crystal; symmetry; system; theory; remark; surface energy γ [J/m2]; experiment
YCu2Sb2; P4/nmm; (104) surface; r²SCAN; perhaps lowered by a distortion; 0.35; -
(101) MnP-type RhSb surface; -; -; r²SCAN; -; 0.97; -
(013) Nd2Ni2Al surface; Immm; NSP calculation; r²SCAN; -; 1.20; -
(10-11) hcp Al surface; -; -; r²SCAN; -; 0.94; Al (fcc, Fm-3m): mean surface energy = 1.1 J/m²